| crystal | system | method | remark | ΔE relative to wurtzite [meV per formula unit] |
|---|---|---|---|---|
| Al0.67Sc0.33N in the zinc blende structure with hafnium occupying 2.08% of the cation sites and carbon 2.08% of the anion sites | σ = 0, single SQS configuration, Al31Sc16HfCN47 | LDA | not checked against measurements | 113.7 |
| Li+Si co-substituted rocksalt GaN (cation-site fractions: 12.5% Li, 25% Si) | σ = 0, single SQS configuration, Ga30Si12Li6N48 | LDA | the same calculation in r2SCAN+rVV10 missed its lab check | 614.0 |
| zinc blende BeO with Zn on 33.3% of the cation sites | stress-free, one quasi-random Be32Zn16O48 cell | LDA | not checked against measurements | -4.0 |
| layered hexagonal AlN co-doped with 12.5 cat% Sr and 12.5 cat% Zr, held flat | σ = 0, single SQS configuration, Al36Sr6Zr6N48 | LDA | not checked against measurements | 161.4 |
| layered hexagonal (held flat) AlN with In on 4.17% of the cation sites and Y on 4.17% of the cation sites | stress-free, one quasi-random Al44In2Y2N48 cell | LDA | not checked against measurements | 201.4 |
| layered hexagonal (held flat) Al0.67Sc0.33N with Mg on 4.17% of the cation sites and Hf on 4.17% of the cation sites | stress-free, one quasi-random Al28Sc16Hf2Mg2N48 cell | LDA | not checked against measurements | 6.2 |
| zb-AlN:B,Gd with B on 4.17% and Gd on 4.17% of cation sites | σ = 0, single SQS configuration, Al44B2Gd2N48 | PBEsol | not checked against measurements | 50.4 |
| zincblende Zn0.67Mg0.33O with 8.33% of the anion sites occupied by S | σ = 0, single SQS configuration, Zn32Mg16O44S4 | r²SCAN+rVV10 | not checked against measurements | 25.9 |